Computed values

We ran LAK on hcp Ru [P6<sub>3</sub>/mmc, hexagonal] (at the r2SCAN equilibrium geometry) and found that its mean Fermi velocity is 7.61 ×10⁵ m/s.
When As on N's site next to interstitial H in wurtzite GaN [P63mc] (charge +1, Cs symmetry, local vibrational mode: the 2nd highest of 4, a bend or wag of H across its bond to N) is calculated with r²SCAN, the isotope shift of the harmonic wavenumber (D in place of the defect's H) is -304.7 cm-1, the harmonic H/D wavenumber ratio (D in place of the defect's H) is 1.359 and the isotope shift of the harmonic wavenumber (¹⁵N in place of ¹⁴N at an N 1.03 Å from the defect's H) is -2.1 cm-1.
When the gas-phase dissociative electron attachment e⁻ + RuEt(CO) → Ru(CO) + C2H5⁻ is calculated with B2GP-PLYP-D3(BJ)//ωB97X-D3(BJ) (remark: not checked against measurements), the thermochemical threshold energy at 0 K is 2.85 eV.
When nickel substituting for zirconium (Ni<sub>Zr</sub>) in t-ZrO<sub>2</sub> is calculated with r2SCAN with HSE06 band edges (remark: such peaks were too low in GaN; this method missed its lab check on levels), the emission peak if radiative (electron capture at charge -1) is 2.40 eV.
When Zn on Si's site in Si2N2O [Cmc21] (net spin 3 μB at charge +1 and 2 μB at charge 0, in a metastable form at charge 0) is calculated with HSE06 (remark: the spin is unsure; such barriers missed their lab check, and real ones can be far lower), the classical capture barrier from the configuration-coordinate curves (hole capture at charge 0) is 0.02 eV and the Marcus capture barrier (hole capture at charge 0) is 0.02 eV.
We ran r2SCAN+rVV10 on a C atom (in C4H10Al; bonded to 2 H, C and Al; C-C 1.54 Å, C-Al 1.97 Å) of the adsorbed product of the step O-H* + AlEt3 → O-AlEt2* + C2H6 on α-cristobalite SiO2(101) with 4.9 single silanols per nm² (coverage 0.61 per nm²) (remark: the product may have lower forms) and found that its bond length C-H is 1.10 Å and its height above the adsorbate-free surface's top heavy atom is 1.7 Å.
When a vacancy of Sn in free-standing monolayer SnSe (puckered) is calculated with HSE06 (remark: depends on the cell's size; one charge is never the lowest in HSE06 (negative U); such values missed their lab check), the transition level above valence band (+1/0) is -0.32 eV, the transition level below conduction band (+1/0) is 1.92 eV, the transition level relative to the vacuum level (+1/0) is -5.09 eV, the transition level above valence band (0/-1) is 0.69 eV, the transition level below conduction band (0/-1) is 0.91 eV and the transition level relative to the vacuum level (0/-1) is -4.09 eV.
When TiO<sub>2</sub> in the rutile structure with In on 2 of the Ti sites and F on 2 of the O sites in 8 formula units (lowest arrangement found, stress-free, space group Amm2, the ideal rutile cell's axes a ≤ b) is calculated with PBEsol on r2SCAN+rVV10 geometries (remark: not checked against measurements), the mean Born effective charge of Ti along a is 5.80 e, the mean Born effective charge of Ti along b is 5.80 e, the mean Born effective charge of Ti along c is 6.37 e, the mean Born effective charge of In along a is 3.76 e, the mean Born effective charge of In along b is 3.76 e and the mean Born effective charge of In along c is 3.73 e.
When the reaction P-O + NH3 → P-NH2 + H-O of one molecule with one P-O bond in Si<sub>32</sub>P<sub>4</sub>O<sub>74</sub> model of phosphosilicate glass with one phosphorus atom per eight silicon atoms (at one 1.58 Å bond selected for low product energy, attacked P coordinated by 4 O, leaving O by 1 P and 1 Si, P–O–Si angle 147°) is calculated with PBE0-D3(BJ) on r2SCAN+rVV10 geometries (remark: the glass is a bond-switching model; the highest of 2 saddles; the H passes by way of another atom; a higher saddle may lie on the way), the calculated gap of the cell at Γ (at the transition state) is 6.96 eV.
We ran B2GP-PLYP-D3(BJ)//ωB97X-D3(BJ) on the gas-phase dissociative ionization e⁻ + Si(SiMe3)F2 → SiF2 + SiMe3⁺ + 2 e⁻ (remark: not checked against measurements) and found that its thermochemical threshold energy at 0 K is 7.60 eV.
We ran optB86b-vdW on r2SCAN geometries on solute Li atoms in TaSi<sub>2</sub> [P6<sub>2</sub>22, hexagonal] (chemical potentials bounded by the elemental phases or spontaneous vacancy formation, competing compounds not considered) (remark: not checked against measurements) and found that its equilibrium activation energy of diffusion as an interstitial, from its most stable site (Ta-rich) is 3.77 eV and its equilibrium activation energy of diffusion as an interstitial, from its most stable site (Si-rich) is 3.23 eV.
We ran transition-state theory on rev-vdW-DF2//r2SCAN+rVV10 on the reaction Mo(CO)6 → Mo(CO)5* + CO at a full inhibitor layer of hexanethiol (bound by HexSH + OH* → C6H13S* + H2O; 4.5 per nm²), less one molecule per cell, on amorphous Al<sub>2</sub>O<sub>3</sub> surface with an OH density of 7.2 nm⁻² (supercell area 1.11 nm², p<sub>gas</sub> = 10 Pa) (remark: not checked against measurements; from a constrained structure, not a true saddle; one patch of a glass that a learned potential made; the slab has a lower form; with estimated vibrations) and found that its log10 of the net rate per site in s⁻¹, ignoring competing reactions (150 °C) is -29.5, its log10 of the net rate per site in s⁻¹, ignoring competing reactions (250 °C) is -23.9 and its log10 of the net rate per site in s⁻¹, ignoring competing reactions (350 °C) is -20.1.